First-principles data

hexagonal Ti(0001) grown on fcc Al(111)
functional: r²SCAN+rVV10
work of separation: 3.63 J/m²
shortest distance across: 2.59 Å
contact potential: 0.560 eV

Im-3m Ta(110) on P-3m1 CaMg2As2(0001), fit 3
functional: r²SCAN+rVV10
remark: this method failed a lab check: work of separation
work of separation: 1.65 J/m²

MgWO₄(010)–W(110) interface
functional: r²SCAN+rVV10
remark: this method failed a lab check: a work of adhesion's change between two substrates
work of separation: 1.17 J/m²
work of adhesion (at most twice the metal's surface energy): 1.17 J/m²
contact angle: 134 degrees

F-43m SiC(110) on I-42d CuInS2(110)
functional: r²SCAN+rVV10
work of separation: 1.62 J/m²
shortest distance across: 1.90 Å
interface dipole: -0.234 eV

cubic ZrN(100) grown on monoclinic Zn₃Mo₂O₉(102̄)
functional: r²SCAN+rVV10
remark: this method failed a lab check: work of separation
work of separation: 1.76 J/m²

cubic NiAl(110) grown on Td-TaIrTe₄(001)
functional: r²SCAN+rVV10
work of separation: 0.783 J/m²
shortest distance across: 2.48 Å
contact potential: 0.354 eV

Pm-3m YZn(100) on Fm-3m CaO(100), fit 2
functional: r²SCAN+rVV10
remark: this method failed a lab check: work of separation
work of separation: 1.58 J/m²

orthorhombic As₂O₅(101) grown on rhombohedral Al₂O₃(0001)
functional: r²SCAN+rVV10
work of separation: 1.62 J/m²
shortest distance across: 1.75 Å
interface dipole: 0.808 eV

hexagonal Dy(101̄1) grown on cubic CaO(100)
functional: r²SCAN+rVV10
remark: this method failed a lab check: work of separation
work of separation: 1.16 J/m²

Pnma LaInO3(001) on Pm-3m BaZrO3(110)
functional: r²SCAN+rVV10
work of separation: 2.90 J/m²
shortest distance across: 2.10 Å
interface dipole: -0.0742 eV

cubic NiMnSb(100) grown on fcc Cu(100)
functional: r²SCAN+rVV10
work of separation: 2.79 J/m²
shortest distance across: 2.19 Å
contact potential: -0.832 eV

P-3m1 NiTe2(0001) on P42/mnm MoO2(100), fit 2
functional: r²SCAN+rVV10
work of separation: 0.342 J/m²
shortest distance across: 2.77 Å
contact potential: -1.49 eV